Within optB88-vdW, trigonal barium zinc oxide (P3₁21, #152) ((101̄0) in-plane biaxial strain of -2.4%, no out-of-plane cell relaxation) (remark: doubtful) is found to have a hole mass (harmonic mean over directions) of 3.219 m_e. rhombohedral C₆Si₅Sn (R3, #146) was studied in DFT (PBEsol), where its hole mass (harmonic mean over directions) equals 0.647 m_e. Within r2SCAN meta-GGA, Ge6SnSi3C6 (Pm) (+2% biaxial strain in the (001) plane) is found to have a hole mass (harmonic mean over directions) of 0.404 m_e and a mean in-plane stress, positive in tension of 6.767 GPa. alpha-krypton(II) fluoride (pressure: 0.5 GPa) was studied in HSE06+D3 (remark: doubtful), where its hole mass (harmonic mean over directions) equals 3.741 m_e.